Crystal; Space group; Case; Functional; Remark; Result
Ru(0001), with a full layer of H in fcc hollows; -; "C atom (in C6H12; bonded to H and 2 C, and to Ru of the surface; C-C 1.49 to 1.53 Å, C-surface Ru 2.17 Å) of reacted 3-hexyne (turned into C6H11 (with H from the slab, on H and Ru)), coverage 0.99 per nm²"; r²SCAN ΔSCF on r²SCAN+rVV10 geometries; "its lab check passed, but had no case like this; other products may be lower"; C 1s XPS peak position on a Fermi-referenced binding-energy scale calibrated with one measured line 283.12 eV
GaN; P63mc; ordered alloy formed by replacing 1 out of every 4 Ga atoms with Al, wurtzite structure, neutral Ga3AlN4 cell of symmetry P3m1, Al fills whole (0001) planes, in tension along [0001], other stresses relaxed; DFT (PBEsol); "not checked against measurements; earlier instabilities weren't tested"; "ideal tensile strength σ_ideal at the first Cauchy stress maximum 35.3 GPa; engineering strain corresponding to the ideal tensile strength 14.3 %; relative change in theoretical tensile strength σ_th vs. the pure host 5.0 %"
OH on Al/Ir-terminated IrAl(110); -; -; optB88-vdW//rev-vdW-DF2; the same calculation in rev-vdW-DF2 missed its lab check; reaction energy of formation from gaseous H2O and gaseous H2 -0.66 eV
HCl-treated amorphous InGaZnO4 (bare before treatment, 6.0 HCl/nm² adsorbed); -; 1.16 nm² cell; RPBE//r²SCAN+rVV10; "a rebuilt layer, which a real surface needn't reach; one patch of a glass that a learned potential made"; shift of the vacuum level from the unmodified surface, relative to the potential deep in the slab 0.37 eV
single Mo adatom on a WS2 monolayer; -; -; DFT (PBEsol); "the same calculation in r2SCAN+rVV10 missed its lab check on metal adatoms; functionals disagree on its spin"; adsorption energy relative to the free atom (negative = bound) -1.509 eV
OH-terminated α-cristobalite SiO2(101), 4.9 single SiOH/nm²; -; reaction O-H* + HfCp(NMe2)3 → O-Hf(C5H5)(NMe2)2* + HNMe2 (first ligand exchange), 1.63 nm² cell; r²SCAN+rVV10; -; "transition-state interatomic distance of the H–N bond made in the reaction 1.30 Å; transition-state interatomic distance of the Hf–O bond made in the reaction 3.54 Å; R(O-H) in the transition-state geometry, bond broken 1.20 Å; R(Hf-N) in the transition-state geometry, bond broken 2.16 Å; lower bound on the imaginary vibrational wavenumber of the transition state 549 cm-1"
SiH4 adsorbed on hydroxylated monoclinic ZrO2(-111), with 4.5 bridging OH per nm²; -; coverage 0.75 per nm², intact; HSE06-D3//r²SCAN+rVV10; "not checked against measurements; a bond of the surface opens"; adsorption energy E_ads (negative = exothermic) -1.15 eV
monoclinic HfO2; P21/c; Rh on Hf's site, net spin 1 μB at charge -2 and 0 μB at charge -3, in a metastable form at charge -3; HSE06 hybrid DFT; "a lower electronic state was found; one vibration describes it poorly; the host also self-traps holes; such values missed their lab check"; emission FWHM at 0 K for hole capture in charge state -3 0.48 eV
In2O3(111) (bixbyite, Ia-3, fluorinated surface, 3.4 F/nm²); -; ligand transfer F* + Sn(acac)2 → acac* + SnF(acac), which hands acac to a top In atom (originally bonded to 3 O and 3 F), 1.78 nm² cell; RPBE//r²SCAN+rVV10; "r2SCAN+rVV10 missed its lab check on barriers; a higher saddle may lie on the way; a lower path may exist; the barrier may be largely the molecule's release from another site"; "activation energy E_a, referenced to the adsorbed state 1.28 eV; TS energy relative to separated reactants 1.97 eV; backward barrier from the adsorbed product state 1.05 eV"
a regular Si-O bond near the interface of SiO2 on Si0.75Ge0.25(001) strained to Si; -; 0.8 Å into the amorphous SiO2 from interface 1, total charge 0, reaction: Si-O + H2 → Si-H + H-O; r²SCAN + harmonic transition-state theory; "one path at one site in one model; only H's modes are counted; no tunnelling; not checked against measurements"; "ratio of forward rate constants for H and D, k_f(H)/k_f(D), at 125 °C 1.1; ratio of forward rate constants for H and D, k_f(H)/k_f(D), at 400 °C 1.5; factor by which the reverse reaction is faster with hydrogen than with deuterium at 125 °C 3.1; factor by which the reverse reaction is faster with hydrogen than with deuterium at 400 °C 2.2"
Si(100)-(2×1), with one H on each dimer atom, then modified (H replaced by F: 1.7 per nm²); -; recoil ejection of SiF from the surface, kick along the outward normal to the group SiF as a whole, which has 3 Si-Si bonds to the surface and whose Si lies 1.51 Å below the highest atom, 1.18 nm² cell at 0 K; HSE06 on r²SCAN geometries; the same calculation in r2SCAN missed its lab check on differences between elements' cohesive energies; frozen-geometry removal energy E_rem of neutral SiF 6.47 eV
gaseous InMe3(SMe2)⁺; -; doublet, cation of: (dimethyl sulfide)trimethylindium; ωB97X-D3(BJ); -; ZPE correction 4.981 eV
reactant complex of the gas-phase reaction Mo(cyclo[CH2CHCHCHCHCHCH])(CO)2 + SiH3OH → MoH(cyclo[CH2CHCHCHCHCHCH])(OSiH3)(CO)2; -; "singlet; second reactant: a molecular model of a lone silanol, in its smallest model; surface modeled: silica"; PBE0-D3(BJ)//ωB97X-D3(BJ); not checked against measurements; ΔH(298 K) relative to separated reactants -110.5 kJ/mol
gas-phase reaction CrO2(NH2)2 → CrO2(NH2) + NH2; -; -; PBE0-D3(BJ); -; "Cr-N bond distance to the departing ligand in the reactant complex 1.799 Å; summed Wiberg-Mayer bond order to the departing ligand 0.96; k_rel (relaxed force constant) of the bond undergoing dissociation 347 N/m; QTAIM charge of the leaving ligand in the reactant -0.35 e; electronic bond dissociation energy without fragment relaxation 295 kJ/mol"
a free-standing (-111) film of 6 cation layers cut from monoclinic (P21/c) HfO2; -; bare, doped with 2 Al for Hf and 1 O vacancy per 44 Å² cell, dopants in the middle layers; r²SCAN+rVV10; not checked against measurements; "avg. effective CN of Al 4.7; average Al bond length 1.863 Å; ⟨q_Bader⟩ of Al 2.50 e; d_min(Al–Al) 3.29 Å; separation of the closest Al–V_O pair 2.17 Å; average change in host bond vectors far from the dopant sites 0.07 Å"
a free-standing (111) film of 5 cation layers cut from monoclinic (P21/c) Hf0.5Zr0.5O2; -; Hf and Zr in alternate planes, with 1 × (O replaced by 2 Cl) on each face per 49 Å² cell; r²SCAN on r²SCAN+rVV10 geometries; not checked against measurements; "γ_surf (mean of both faces, relative to the crystal and free HCl and H2O at 0 K) 0.91 J/m2; excess energy over the bulk monoclinic (P21/c) polymorph and free HCl and H2O molecules at 0 K 278.6 meV per cation; formation energy of the Cl-substituted slab from the clean slab and HCl with loss of H2O, per O replaced by 2 Cl (negative if favourable) -1.527 eV; absolute electrostatic potential energy difference between the vacuum regions on either side of the slab 0.01 eV"
O vacancy with added Cl near the amorphous SiO2/amorphous InGaZnO4 interface; -; 0.7 Å into the amorphous InGaZnO4 from interface 2; HSE06 hybrid DFT; "one site in one model; a lower structure may be missing; not checked against measurements"; "binding energy of Cl relative to a free Cl atom (positive if bound), Fermi level at the VBM of amorphous InGaZnO4 -0.34 eV; detachment energy of chlorine as a free atom when the Fermi level lies at midgap of amorphous InGaZnO4 0.97 eV; binding energy of Cl relative to a free Cl atom (positive if bound), Fermi level at the CBM of amorphous InGaZnO4 2.28 eV"
the gas-phase dissociative electron attachment e⁻ + BiOCl → BiO⁻ + Cl; -; -; r²SCAN-D4//ωB97X-D3(BJ); not checked against measurements; 0 K thermochemical threshold energy 1.59 eV
Si-alloyed polar Pca2₁ HfO2 with Si on 6.25% of cation sites; -; (111) film at 0% biaxial strain, one quasi-random Hf30Si2O64 cell; DFT (PBEsol); not checked against measurements; "a-axis length 5.278 Å; b-axis lattice parameter 4.978 Å; unit-cell edge c 5.006 Å"
amorphous Si3N4 with 4.3 NH2 and 4.3 NH per nm²; -; reaction N-H* + HfCp2Me2 → N-Hf(C5H5)Me2* + CpH (HfCp2Me2 = bis(cyclopentadienyl)dimethylhafnium), 1.16 nm² cell, gas at 10 Pa; transition-state theory on optB88-vdW//r²SCAN+rVV10; "r2SCAN+rVV10 missed its lab check on sticking probabilities; an approximate top, which may be no true saddle; its edge-sharing tetrahedra may be unusually reactive; one patch of a glass that a learned potential made; the slab has a lower form; with estimated vibrations"; log10 of the first-order rate constant for reaction of the adsorbed species, in s⁻¹, at 250 °C -5.5
beta-Ga2O3; C2/m; Mo on Ga's site, in its lowest form at each charge; DD-r²SCAN; "the supercell may bias an open shell's anisotropy; not checked against measurements"; "dΔE_f/dε for (001) in-plane biaxial strain (positive in tension), q = +2, ε_F = 0 at the VBM -50 meV/%; strain sensitivity of the charged-state formation energy at the VBM, q = +2, uniaxial tensile stress along [100], signed per unit tensile strain 21 meV/%"
Cl adsorbed on clean Pt(111), coverage 7.5 nm⁻²; -; removal of one surface atom as PtCl4(g), 0.80 nm² cell; r²SCAN+rVV10; "not checked against measurements; an upper bound"; removal energy at the easiest site found, with any ligands taken from the surface 5.87 eV
wurtzite GaN with Zn on 4.17% of the cation sites and Zr on 4.17% of the cation sites; -; stress-free, one quasi-random Ga44Zn2Zr2N48 cell, lowest unconstrained path found for polarization reversal in 48 formula units; r²SCAN+rVV10; -; "cell volume per cation at the saddle point 23.57 Å^3; saddle-point c/a ratio 1.642; calculated energy gap (at the transition state) 2.06 eV"
aqueous cleavage of the Si-O bond of Si(OH)3-OB(OH)3⁻ (a cluster model of borosilicate glass) by water (helped by H3PO4); -; 3 further explicit waters, etchant at 1 mol/L, associative path; r²SCAN-D4/SMD//B3LYP-D4; this method missed its lab check; "G(reactant complex) − G(separated reactants) at 25 °C -31.6 kJ/mol; Gibbs free energy of the first transition state (Si-O bond formation and H transfer) relative to the separated reactants at 25 °C 36.5 kJ/mol; free energy of intermediate 1 (adduct) at 25 °C with respect to the separated reactants 35.7 kJ/mol; ΔG(separated reactants → TS2) at 25 °C with 2 H transfers in TS2 40.9 kJ/mol; second-intermediate free energy referenced to the free reactants (adduct, 25 °C) 29.4 kJ/mol; relative Gibbs energy of TS3 (Si-O scission, 25 °C, separated reactants = 0) 32.1 kJ/mol"